Computed values

r2SCAN+rVV10 predicts that the reaction CH4(g) → CH3* + H* (dissociative adsorption; CH3 goes to the In rest atom and H to the In adatom) at an adatom and the nearest rest atom (bare In and bare In) on bare InN(0001)-2×2 surface with In adatoms (surface cell area 1.30 nm²) has a R(C-In) in the transition-state geometry, new bond of 2.34 Å, a R(H-In) in the transition-state geometry, new bond of 2.31 Å, a R(C-H) in the transition-state geometry, bond broken of 1.62 Å and a lower bound on the imaginary vibrational wavenumber of the transition state of 1277 1/cm.